{"compound": "a-Ga-Zn-O (cation ratio Ga:Zn = 1:1)", "system": "O atom (bonded to 1 Ga and 2 Zn; 3.66 Å from the defect) at an O vacancy (charge +2; the missing O was bonded to 1 Ga and 3 Zn; nearest metals Ga at 2.1 Å, Zn at 2.2 Å, Zn at 2.3 Å, Zn at 2.4 Å and Zn at 3.7 Å)", "method": "LAK on r2SCAN geometries", "remark": "such values missed their lab check; a learned potential made the glass", "quadrupole coupling C_Q of ¹⁷O [MHz]": 5.32}
{"compound": "aqueous cleavage of the Si-O bond of Si((CH2)3NH2)(OH)2-OSiH3 (a cluster model of a low-k film or a silane's monolayer) by water (helped by H3PO4)", "system": "with 3 extra explicit water molecules and 1 M etchant, via an associative route", "method": "PBE0-D3(BJ)/SMD//B3LYP-D4", "remark": "this method missed its lab check", "Gibbs energy barrier at 25 °C (largest rise from the reactants or any minimum reached first) [kJ/mol]": 71.4, "log10 of the Eyring rate per bond in s⁻¹ (25 °C, 1 mol/L of etchant)": 0.3}
{"compound": "zircon-type hafnium orthosilicate", "system": "Hᵢ-F_O complex, charge -1, spin 1/2, about C1 symmetry, nucleus: O with 1 Si at 1.65 Å and 2 Hf at 2.16 to 2.22 Å, 4.43 Å from the atom with the most spin", "method": "HSE06 hybrid DFT", "remark": "this charge is never the stable one", "isotropic ¹⁷O hyperfine coupling a [MHz]": -9.32, "axial ¹⁷O hyperfine coupling b (A∥ = a + 2b) [MHz]": -0.36, "net spin on the atom (in its Voronoi cell) [electrons]": 0.002, "net s spin on the atom (in its PAW sphere) [electrons]": 0.001}
{"compound": "Ga-doped rocksalt ZnO with Ga on 8.33% of cation sites and charge-compensating cation vacancies on 4.17%", "system": "cell and ions relaxed to zero stress, single Zn₄₂Ga₄O₄₈ SQS cell", "method": "DFT-LDA", "remark": "the same calculation in r2SCAN+rVV10 missed its lab check", "energy relative to the wurtzite phase [meV per formula unit]": 154.8}
{"compound": "a-In-Zn-O (cation ratio In:Zn = 1:2)", "system": "O atom (bonded to 3 In; 3.17 Å from the defect) at an O vacancy holding two H (charge +2; as one H on metal and a hydroxyl; the missing O was bonded to 2 In and 2 Zn; nearest metals Zn at 1.9 Å, In at 2.4 Å, Zn at 2.7 Å, In at 2.7 Å and Zn at 3.1 Å)", "method": "r2SCAN meta-GGA", "remark": "such values missed their lab check; a learned potential made the glass", "quadrupole coupling C_Q of ¹⁷O [MHz]": 4.38, "field-gradient asymmetry η": 0.68}
{"compound": "bare Pt(111)", "system": "Cl atom (bonded to 3 Pt of the surface; one of 2 alike) of reacted Cl2 (split into 2 × Cl (on Pt)), coverage 0.94 per nm²", "method": "PBEsol ΔSCF on r2SCAN+rVV10 geometries", "remark": "not checked against measurements; other products may be lower", "core-level Cl 2p3/2 binding-energy shift (relative to Cl bonded to Cl in gaseous Cl2, after adding the adsorbate-free surface's work function) [eV]": -3.55}
{"compound": "hydroxylated (1̄11) surface of monoclinic HfO₂ (2.3 terminal OH/nm², 2.3 bridging OH/nm², 2.3 H₂O/nm²)", "system": "C atom (in C2H7N, which has no bond to the surface; bonded to 3 H and N; one of 2 alike) of reacted Hf(NMe2)4 (split into C6H19HfN3 (with H from the slab, on Hf and O) and C2H7N (with H from the slab, with no bond to the surface)), adsorbate coverage of 0.76 per nm²", "method": "HSE06 ΔSCF on r2SCAN+rVV10 geometries", "remark": "its lab check passed, but had no case like this; other products may be lower", "core-level C 1s binding energy (from the vacuum level of the adsorbate-free surface, calibrated to one measured line) [eV]": 291.28}
{"compound": "zinc-blende gallium(III) arsenide", "system": "Va_As-Si_Ga complex, charge +1, spin 1/2, about Cs symmetry, nucleus: As with 4 Ga at 2.45 to 2.46 Å, 6.18 Å from the atom with the most spin, mean of 2 alike", "method": "HSE06 hybrid DFT", "remark": "this charge is never the stable one; the isotropic part lacks core polarization; in a test radical the isotropic part was over 25% off the all-electron value", "principal ⁷⁵As hyperfine value (smallest in size) [MHz]": 21.2, "principal ⁷⁵As hyperfine value (middle in size) [MHz]": 22.0, "principal ⁷⁵As hyperfine value (largest in size) [MHz]": 38.4}
{"compound": "the aqueous cleavage of the Si-O bond of Si(OSiH3)(OH)2-OSiH3 (a cluster model of SiO2) by H3PO4", "system": "2 further explicit waters, etchant at 1 mol/L, associative path", "method": "PBE0-D3(BJ)/SMD//B3LYP-D4", "remark": "this method missed its lab check; the change with temperature is unreliable", "log10 of the Eyring rate per bond in s⁻¹ (80 °C, 1 mol/L of etchant)": 1.6, "log10 of the Eyring rate per bond in s⁻¹ (160 °C, 1 mol/L of etchant)": 1.7}
{"compound": "c-boron nitride", "system": "Mg_B, net magnetization 1 μB (q = 0), 0 μB (q = -1)", "method": "r2SCAN meta-GGA", "remark": "depends on the cell's size; such values missed their lab check", "emission width at 0 K (electron capture at charge 0) [eV]": 0.47}
{"compound": "Ta_4 cluster on 1L-MoTe₂", "system": "lowest-lying isomer found, unreacted with the support", "method": "HSE06+D3(BJ)//r2SCAN+rVV10", "remark": "the same calculation in r2SCAN+rVV10 missed its lab check; rests on an intact structure that is metastable against reacting with the surface", "binding energy per atom against isolated adatoms (positive if bound) [eV]": 2.51}
{"compound": "single Zn adatom on the Zr(0001) surface", "method": "transition-state theory on PBEsol", "remark": "the same calculation in r2SCAN+rVV10 missed its lab check on barriers", "rate per path of hopping in the easiest direction (25 °C) [s⁻¹]": 2.8e+10, "rate per path of hopping in the easiest direction (100 °C) [s⁻¹]": 6.7e+10}
{"compound": "cubic Mg₃CdTe₄", "space_group": "P4̄3m, No. 215", "system": "Al_Cd, ordered alloy", "method": "HSE06 hybrid DFT", "remark": "spin-orbit coupling matters here, and is left out; the host's gap may be too narrow; this method missed its lab check", "transition level above valence band (+1/-1) [eV]": 2.58, "transition level below conduction band (+1/-1) [eV]": 0.17}
{"compound": "O interstitial defect in amorphous InGaZnO₄, cooling rate = 270 K/ps", "system": "site in which it sits as a peroxide ion with charge 0, one O having neighbours In, In, Zn at 2.15, 2.21, 2.36 Å and the other Zn, Zn at 1.99, 2.12 Å", "method": "r2SCAN meta-GGA", "remark": "a learned potential made the glass; not checked against measurements, and a related check on crystals missed; a single hole may be bound too weakly; one site in one model; a lower form of another sort isn't counted", "transition level below conduction band (0/-1) [eV]": 0.52, "transition level below conduction band (-1/-2) [eV]": 0.96, "transition level above valence band (0/-1) [eV]": 0.89, "transition level above valence band (-1/-2) [eV]": 0.45}
{"compound": "Si(100)-(2×1):H (one H on each dimer atom) after adsorbing 2.5 HF per nm²", "system": "reaction HF(g) → HF(surface, split or whole), in-plane supercell area: 1.18 nm2", "method": "r2SCAN+rVV10", "remark": "this method missed its lab check on metals; a rebuilt layer, which a real surface needn't reach", "mean reaction energy (from 1.7 per nm² up to this coverage) [eV]": -1.36}
{"compound": "bond scission of adsorbed CHCCHC that gives CCHCC* and H* on iridium (100)", "method": "harmonic transition-state theory on rev-vdW-DF2", "remark": "this method missed its lab check on barriers", "log10 of the forward rate constant in s⁻¹ (200 °C)": 3.3, "log10 of the forward rate constant in s⁻¹ (300 °C)": 5.0, "log10 of the forward rate constant in s⁻¹ (400 °C)": 6.3, "log10 of the backward rate constant in s⁻¹ (300 °C, per site at unit coverages)": 6.9}
{"compound": "a-InGaZnO (In:Ga:Zn = 3:2:1)", "system": "Ga atom (bonded to 5 O at 1.86 to 2.30 Å), defect-free, melt-quenched sample 3", "method": "LAK on r2SCAN geometries", "remark": "such values missed their lab check; a learned potential made the glass", "quadrupole coupling C_Q of ⁷¹Ga [MHz]": 12.1}
{"compound": "(101)-oriented alpha-cristobalite SiO₂ with 4.9 Q3 Si-OH surface sites per nm²", "system": "band of the Si-O stretch of OH bonded to Si (mixed with the symmetric N-C stretch of CH3 bonded to N; the higher in wavenumber of 2 such; one mode per cell) at the reacting site before the step O-Mo(NMe2)3* → O-MoH(NMe2)2* + MeN=CH2 (earlier: Mo(NMe2)4 binds at O-H and loses NMe2 as HNMe2), slab model with a cell area of 1.6 nm²", "method": "rev-vdW-DF2", "remark": "such values missed their lab check in r2SCAN+rVV10", "harmonic wavenumber [cm-1]": 931}
{"compound": "the reaction H2O* → OH* + H* on Rh(111) precovered with 3.0 PF3 per nm²", "system": "1.01 nm² cell", "method": "rev-vdW-DF2", "O-H distance in the transition state (breaking bond) [Å]": 1.53, "magnitude of the transition state's imaginary frequency (rigid slab) [cm-1]": 912, "net Bader charge on the adsorbate in the transition state [e]": -0.27, "zero-point correction to the forward barrier [eV]": -0.22}
{"compound": "an extra Mo atom in amorphous MgAl2O4", "system": "charge +3, mean over cells' lowest sites", "method": "r2SCAN meta-GGA", "remark": "a learned potential made the glass", "Bader charge of Mo [e]": 1.90, "net spin moment [μB]": 3}
{"compound": "β-Si3N4(0001) with 6.0 NH2 and 6.0 NH per nm²", "system": "reaction N-Si(SiCl3)Cl2* + NH2 → N-Si(SiCl3)Cl(NH2)* + Cl (ligand's substitution by a radical; following N-H* + Si2Cl6 → N-Si(SiCl3)Cl2* + HCl; the grafted Si is bonded to one NH of the surface; SiCl3 = trichlorosilyl), 1.50 nm² cell", "method": "r2SCAN+rVV10", "remark": "not checked against measurements; a state is metallic, and so sensitive to the k-mesh", "reaction energy (from the separated reactants to the adsorbed products, before desorption) [eV]": -1.37, "desorption energy of the gaseous product [eV]": 1.46}
{"compound": "initially bare Ru(0001), then modified (added O: 1.3 per nm²)", "system": "recoil ejection of Ru from the surface, kick along the outward normal to the Ru atom, which has 9 Ru-Ru and 1 Ru-O bonds to the surface and lies 1.09 Å below the highest atom, 0.76 nm² cell at 0 K, one trajectory after a recoil of 9.393 eV", "method": "r2SCAN molecular dynamics", "rise of the Ru (at 131.2 fs) [Å]": 3.54, "rise of the Ru (at 167.2 fs) [Å]": 4.03, "rise of the Ru (at 209.2 fs) [Å]": 4.52}
{"compound": "beta-Ga2O3", "space_group": "C2/m", "system": "Ag on Ga's site, charge 0, spin 1, on the Ga site with 6 O at a mean 2.00 Å, about Cs symmetry, nucleus: Ga with 4 O at 1.83 to 1.86 Å, 3.36 Å from the atom with the most spin, mean of 2 alike", "method": "r2SCAN on HSE06 geometries", "quadrupole coupling eQVzz/h of ⁶⁹Ga [MHz]": 12.8, "net spin on the atom (in its Voronoi cell) [electrons]": 0.002}
{"compound": "a-In-Ga-O (cation ratio In:Ga = 1:2)", "system": "Ga atom (bonded to 5 O; 2.82 Å from the defect) at interstitial H (charge -1; as H on metal; nearest metals Ga at 1.5 Å, In at 2.7 Å, Ga at 2.8 Å, Ga at 3.5 Å and Ga at 3.6 Å)", "method": "r2SCAN meta-GGA", "remark": "not checked against measurements; a learned potential made the glass; usually not the lowest form at this charge; includes a lasting rearrangement of the glass; without the cell's charged background, about 0.2 eV higher per unit of positive charge; with the core hole its sign may differ", "initial-state Ga 1s binding-energy shift (relative to its element's mean in the defect-free film) [eV]": -0.09, "initial-state Ga 1s binding-energy shift (relative to the same atom without the defect) [eV]": 0.24}
{"compound": "a-InGaZnO (In:Ga:Zn = 5:1:6)", "system": "In atom (with a share of the trapped electrons; neighbours O at 2.06, 2.13 and 2.15 Å; nearest metal In at 2.73 Å; 2.67 Å from the defect) at interstitial H (charge -1; as a hydroxyl; nearest metals Zn at 2.6 Å, In at 2.7 Å, Ga at 2.8 Å, Zn at 2.8 Å and In at 2.8 Å)", "method": "HSE06 ΔSCF on r2SCAN geometries", "remark": "not checked against measurements; a learned potential made the glass; it may ionize in a larger cell; metals trap two of the electrons, and in HSE06 such forms are almost never as stable as charge +1; without the cell's charged background, about 0.2 eV higher per unit of positive charge", "core-level In 3d binding-energy shift (relative to its element's mean in the defect-free film) [eV]": -0.51}
{"compound": "a-In-Ga-O (cation ratio In:Ga = 1:5)", "system": "O atom (bonded to 3 Ga; 2.53 Å from the defect) at an O vacancy holding two H (charge 0; as two H on metals; the missing O was bonded to 3 Ga; nearest metals Ga at 1.9 Å, Ga at 1.9 Å, Ga at 2.1 Å, Ga at 3.1 Å and Ga at 3.6 Å)", "method": "HSE06 on r2SCAN geometries", "remark": "such values missed their lab check; a learned potential made the glass", "quadrupole coupling C_Q of ¹⁷O [MHz]": 5.27}
{"compound": "a-Al₂O₃ (7.2 OH/nm²)", "system": "Hf atom (in a molecule with no bond to the surface; bonded to 12 C) of intact adsorbed HfCp2Me2, adsorbate coverage of 0.90 per nm²", "method": "r2SCAN ΔSCF on r2SCAN+rVV10 geometries", "remark": "not checked against measurements; one small patch, and a learned potential made the glass; the surface is metastable, as it has a lower form; less sure for a transition metal in a compound", "core-level Hf 4f7/2 binding-energy shift (relative to Hf bonded to 12 C in gaseous HfCp2Me2) [eV]": -0.64, "initial-state part of the Hf 4f7/2 shift (relative to Hf bonded to 12 C in gaseous HfCp2Me2) [eV]": 0.06, "final-state (screening) part of the Hf 4f7/2 shift (relative to Hf bonded to 12 C in gaseous HfCp2Me2) [eV]": -0.70}
{"compound": "SiH₃Cl* → SiH₂Cl* + H* step on Si-terminated t-WSi₂(112) at a N(CH₃)₂ precoverage of 4.0 nm⁻²", "system": "periodic surface cell of 1.24 square nanometres", "method": "rev-vdW-DF2", "remark": "this method missed its lab check on clean surfaces' barriers; the clean surface's value is doubtful; it binds differently on the clean surface", "energy of the transition state less that on the clean surface, both relative to the gas [eV]": 0.45}
{"compound": "SF₆ on clean Cu₂O(111)", "system": "undissociated, 0.81 molecules/nm²", "method": "r2SCAN+rVV10", "remark": "at best metastable, as a reacted form is lower in r2SCAN+rVV10", "shortest nonbonded distance from adsorbate F to surface Cu [Å]": 2.75, "largest change in S-F bond length on adsorption [Å]": 0.022}
{"compound": "hydrogen transfer from adsorbed SiH₃N(C(CH₃)(NCH₃))(CH₃) to the Co/Si-terminated CoSi₂(110) surface leaving adsorbed SiH₂N(C(CH₃)(NCH₃))(CH₃)", "method": "optB88-vdW//rev-vdW-DF2", "remark": "the same calculation in rev-vdW-DF2 missed its lab check; it probably has a faster way to split", "activation barrier from the adsorbed reactant [eV]": 0.27, "energy of the transition state relative to the gas-phase reactant [eV]": -0.82}
{"compound": "TiN(001)/a-SiO₂/TiN(001) stack with 1.7 extra O atoms per nm²", "system": "N atom (bonded to 4 Ti at 1.95 to 2.08 Å; 2.2 Å from the defect's centre; in the electrode's outer plane) at a Ti vacancy (in the electrode's outer plane) in a stack", "method": "r2SCAN ΔSCF", "remark": "atoms' shifts narrowly missed their lab check; one small model of the interface", "core-level N 1s binding energy (from the Fermi level, calibrated to one measured line) [eV]": 396.12, "core-level N 1s binding-energy shift (relative to the mean line inside the electrode without the defect) [eV]": -1.11}
{"compound": "post-reactive complex in the gas-phase reaction of WH₃Br₂ with H₂ to give WH₄Br and HBr", "system": "calculated as a doublet", "method": "ωB97X-D3(BJ)", "W-Br distance (bond that the reaction breaks) [Å]": 2.72, "W-Br Mayer bond order (bond that the reaction breaks)": 0.44, "H-H distance (bond that the reaction breaks) [Å]": 3.76, "H-H Mayer bond order (bond that the reaction breaks)": 0.00, "W-H distance (bond that the reaction forms) [Å]": 1.71, "W-H Mayer bond order (bond that the reaction forms)": 0.94}